First-principles data

We ran PET-OMat-S+D3(BJ) (machine-learned potential) on In2S3 (C2/m) (+3% biaxial strain in the (001) plane) and found that its strain energy per atom is 12.26 meV per atom and its mean in-plane stress (negative in compression) is 2.720 GPa.
When rhombohedral Hg4MgS4Se (R3m, No. 160) (+0.8% equibiaxial strain in (0001)) is calculated with PBEsol, the strain energy per atom is 0.956 meV per atom and the mean in-plane stress (negative in compression) is 0.751 GPa.